Calculated properties

| formula | case | method | remark | C_Q(¹¹⁵In) [MHz] | EFG tensor asymmetry |
|---|---|---|---|---|---|
| amorphous InGaZnO4 with a low mass density of 5.53 g cm⁻³ | In atom (bonded to 5 O; 2.70 Å from the defect) at an O vacancy (charge 0; the missing O was bonded to 3 In and 1 Ga; nearest metals In at 1.5 Å, Ga at 1.8 Å, In at 2.6 Å, In at 2.7 Å and Ga at 3.2 Å) | r²SCAN | such values missed their lab check, which had only other elements; a learned potential made the glass; includes a lasting rearrangement of the glass | -256 | 0.34 |